DFT results

a learned potential, harmonic, on a structure that the potential relaxed and DFT didn't predicts that tetragonal SnBeCu2Te4 [I-42m, no. 121] has a minimum optical mode frequency at Γ from a machine-learning force field (MLFF, imaginary modes negative) of 53 1/cm, a highest Γ-point phonon frequency without LO-TO splitting (machine-learning potential) of 487 1/cm, a lowest phonon frequency at cell-doubling wavevectors from a machine-learning potential (negative if imaginary) of 36 1/cm, a most negative phonon frequency (MLIP, 0 if no imaginary modes) of 0 1/cm, an upper limit of the phonon spectrum predicted by an ML potential of 491 1/cm and a ⟨ω_ph⟩ (ML potential) of 161 1/cm.